Simulation summary

PdF$_4$ (I-4, No. 82) | r2SCAN | density ρ: 4.29 g/cm³ | decomposition energy (negative if stable): 41 meV atom⁻¹ | cohesion energy: 2.84 eV/atom